Simulation summary

| crystal | space group | case | theory | remark | result |
|---|---|---|---|---|---|
| ordered Cd<sub>0.25</sub>Zn<sub>0.75</sub>S<sub>0.75</sub>Te<sub>0.125</sub>Se<sub>0.125</sub> | Pm | ε<sub>biax</sub> = +3% in the (100) plane | DFT (PBEsol) | - | longest Te–neighbour distance in the first coordination sphere 2.631 angstrom; strain perpendicular to the (100) plane -2.479 % |
| ordered Hg<sub>0.5</sub>Zn<sub>0.5</sub>S<sub>0.5</sub>Te<sub>0.5</sub> | Pmm2 | ε<sub>biax</sub> = +1.6% in the (001) plane | DFT (PBE) | - | longest Te–neighbour distance in the first coordination sphere 2.829 angstrom; strain perpendicular to the (001) plane -2.003 % |
| tellurium | C2/m | pressurized to 0.5 GPa | DFT (PBEsol) | doubtful | longest Te–neighbour distance in the first coordination sphere 3.219 angstrom |
| SnGe<sub>6</sub>SeTe<sub>6</sub> | Cm | uniaxial [100] strain of +3% | DFT (PBE) | doubtful | longest Te–neighbour distance in the first coordination sphere 3.390 angstrom |
| tin telluride | Cmcm | uniaxial [100] strain of -1.5% | rev-vdW-DF2 | - | longest Te–neighbour distance in the first coordination sphere 3.201 angstrom; mean ε<sub>trans</sub> 0.551 % |
| ordered W<sub>0.25</sub>Mo<sub>0.75</sub>Te<sub>2</sub> | Pmm2 | - | rev-vdW-DF2 | - | longest Te–neighbour distance in the first coordination sphere 2.737 angstrom |
| BiTaTe<sub>4</sub> | Pmn2<sub>1</sub> | ε<sub>biax</sub> = -1.6% in the (001) plane | PBE+D3(BJ) | - | longest Te–neighbour distance in the first coordination sphere 3.091 angstrom; strain perpendicular to the (001) plane 1.485 % |
| ordered InTe<sub>0.5</sub>S<sub>0.5</sub> | Ima2 | - | DFT (r2SCAN) | - | longest Te–neighbour distance in the first coordination sphere 2.825 angstrom |
| W2Mo2Te5SSe2 | Cm | +1.2% biaxial strain in the (100) plane | r2SCAN+rVV10 | - | longest Te–neighbour distance in the first coordination sphere 2.746 angstrom; strain perpendicular to the (100) plane -0.636 % |
| Sn<sub>3</sub>Sb<sub>2</sub>Te<sub>6</sub> | C2/m | ε<sub>biax</sub> = +0.5% in the (010) plane | DFT (PBEsol) | - | longest Te–neighbour distance in the first coordination sphere 3.185 angstrom; strain perpendicular to the (010) plane -0.084 % |
| manganese telluride | Cmc2<sub>1</sub> | uniaxial [010] strain of -0.75% | DFT (PBEsol) | - | longest Te–neighbour distance in the first coordination sphere 2.665 angstrom |